Crystal  Symmetry  Case  Theory  Electronic density of states near the Fermi level (within about 0.4 eV) [states/eV per atom]
Ti5Sc3N8  R-3m, no. 166  neutral N vacancy defect (Vac_N) (next to 3 Sc and 3 Ti), supercell of 32 atoms  HISS  0.272